Simulation summary

With DFT (LDA), we obtain for the neutral Ge vacancy (4-fold site) in gamma-germanium nitride (in the nitrogen-rich limit, using a cell of 28 atoms) (remark: doubtful: it includes the strain energy of another functional's geometry) a formation energy of 7.91 eV.
Calculations on a neutral Ga-on-P antisite (site 1 of 2) in Ga6P2AsSb3 [P3m1] (36-atom cell, from the pure elements) with PET-OMat-S (machine-learned potential) yield a formation energy of 1.65 eV.
Calculations on a neutral Al-on-In antisite defect (site 1 of 3) in ordered In0.375Ga0.25Al0.375N [P3m1, trigonal] (48-atom supercell, referenced to the pure elements) with PET-OMat-S (machine-learned potential) yield a formation energy of -3.46 eV.
Calculations on the neutral In vacancy in InAl5 [C2/m, monoclinic] (in the indium-rich limit, using a cell of 36 atoms) with PET-MAD-S 1.6 (machine-learned potential) yield a formation energy of 0.09 eV.
Calculations on a neutral S-on-W antisite defect in ordered W0.5Mo0.5S0.5Se1.5 [P3m1, trigonal] (24-atom supercell, referenced to the pure elements) with RPBE (remark: doubtful: it includes the strain energy of another functional's geometry) yield a formation energy of 6.14 eV.
Calculations on a neutral Si-on-Ge antisite defect (site 2 of 5) in ordered Ge0.3125Si0.6875 [Pm, monoclinic] (in the germanium-rich limit, using a cell of 32 atoms) with DFT (LDA) (remark: doubtful: it includes the strain energy of another functional's geometry) yield a formation energy of -0.02 eV.
Calculations on a neutral Sb-on-Ga antisite defect in ordered In0.75Ga0.25Sb0.25P0.75 [R3m, rhombohedral] (32-atom supercell, referenced to the pure elements) with r2SCAN+rVV10+SOC (remark: doubtful: it includes the strain energy of another functional's geometry) yield a formation energy of 1.87 eV.
With RPBE, we obtain for the neutral Si vacancy (next to 1 Sc and 3 Te) in ScSi2NbTe8 [Cm, monoclinic] (36-atom supercell, referenced to the pure elements) (remark: doubtful: it includes the strain energy of another functional's geometry) a formation energy of 0.16 eV.
Calculations on a neutral vanadium-on-W antisite defect in W2TiVO8 [Immm, orthorhombic] (36-atom supercell, referenced to the pure elements) with DFT (PBE) (remark: not the ground state) yield a formation energy of -1.24 eV.
Calculations on a neutral Ti vacancy in TiMo [Cmmm] (32-atom cell, Ti-rich) with DFT (r2SCAN) yield a formation energy of 2.78 eV.
Calculations on the neutral Sr vacancy (7-fold site) in Sr2SnS4 [Ama2, orthorhombic] (28-atom supercell, referenced to the pure elements) with DFT (PBEsol) yield a formation energy of 6.04 eV.
Calculations on a neutral K-on-Mg antisite defect in K6MgO4 [P63mc, hexagonal] (44-atom supercell, referenced to the pure elements) with MACE-MPA-0 (machine-learned potential) yield a formation energy of 3.78 eV.
With DFT (PBEsol), we obtain for a neutral In-on-Sc antisite in ScInN2 [R-3m] (28-atom cell, from the pure elements) a formation energy of 4.50 eV.
Calculations on a neutral Sn-on-Ag antisite defect (site 1 of 3) in Ag3Cu3Sn2 [Pm, monoclinic] (32-atom supercell, referenced to the pure elements) with PET-OMat-S (machine-learned potential) yield a formation energy of 0.58 eV.
Calculations on the neutral Sn vacancy in rock-salt tin telluride [Fm-3m, cubic] (in the tellurium-rich limit, using a cell of 32 atoms) with DFT (PBE) yield a formation energy of 0.47 eV.
With LAK, we obtain for the neutral Hf vacancy in HfZr2CN2 [P3m1, trigonal] (24-atom supercell, referenced to the pure elements) (remark: doubtful: it includes the strain energy of another functional's geometry) a formation energy of 4.43 eV.